{"compound": "ordered Hf₀.₅Ti₀.₅C", "space_group": "R3̄m, rhombohedral", "method": "DFT-PBE", "length of lattice vector a [Å]": 3.192, "unit cell dimension c [Å]": 15.56}
{"compound": "ordered Sn₁.₅Ge₀.₅C", "space_group": "P3m1, trigonal", "system": "N dopant on a C site (NC) (site 2 of 2), 25% N doping", "method": "DFT-r2SCAN", "DOS within ~0.4 eV of EF [states/eV per atom]": 0.202}
{"compound": "Ga₄TeSe₂S", "space_group": "P3m1, trigonal", "system": "In dopant on a Ga site (InGa) (site 1 of 4), on 1 of 16 sublattice sites", "method": "DFT (LDA)", "remark": "doubtful: it includes the strain energy of another functional's geometry", "substitution energy E_sub [eV]": 0.44}
{"compound": "ordered GaP₀.₂₅As₀.₇₅ (112̄0)", "space_group": "R3m, rhombohedral", "system": "film 4.0 angstroms in thickness", "method": "DFT-PBEsol", "electron affinity χ [eV]": 3.54}
{"compound": "SnZrS₄", "space_group": "P2/m, monoclinic", "method": "SevenNet-0+D3(BJ) (machine-learned potential)", "lowest ω_opt(Γ) (< 0 if imaginary) [cm-1]": 68.74}
{"compound": "BiY₂O₂", "space_group": "I4/mmm, tetragonal", "method": "MACE-MPA-0 (machine-learned potential)", "enthalpy of formation [eV per atom]": -2.77}
{"compound": "anatase-type tin(IV) oxide (100)", "system": "film 8.0 angstroms in thickness", "method": "HSE06@PBE", "electron affinity χ [eV]": 4.95, "experimental value": "SnO2 (P42/mnm): electron affinity = 4.8 eV"}
{"compound": "Bi₂Sb₄Te₉", "space_group": "C2/m, monoclinic", "system": "sheet, layer count 2", "method": "PBE+D3(BJ)", "IP [eV]": 4.75}
{"compound": "AlNiRuTa (110)", "space_group": "P4mm, tetragonal", "system": "film 8.6 angstroms in thickness", "method": "DFT-PBEsol", "DOS within ~0.2 eV of EF [states/eV per atom]": 0.756}
{"compound": "MoW₂S₆", "space_group": "Cm, monoclinic", "system": "sheet, layer count 3", "method": "rVV10", "mean distance to the closest neighbouring atom [Å]": 2.436, "thickness t measured between outermost atomic centres [Å]": 15.62, "mean interlayer distance [Å]": 6.228}
{"compound": "ZnMg₂O₃", "space_group": "Immm, orthorhombic", "method": "DFT-HSE06", "theoretical direct band gap [eV]": 4.990}
{"compound": "zirconium(III) nitride (101̄0)", "space_group": "P6₃/mmc, hexagonal", "system": "film 11.1 angstroms in thickness", "method": "DFT-PBE", "mean distance to the closest neighbouring atom [Å]": 2.254, "slab thickness between the outermost nuclei [Å]": 9.691, "minimum nearest-neighbour distance [Å]": 2.208}